DFT results

MgZrCo (Cmcm), at 3 GPa by DFT (LDA) => volume per atom 17.0 Å³/atom
Ba4SrTe5 (R-3m), +3.6% uniaxial strain along [0001], other dimensions held by SevenNet-0 (machine-learned potential) => wavenumber of the lowest-lying optical phonon at the Brillouin zone centre (negative if imaginary) 25.18 cm⁻¹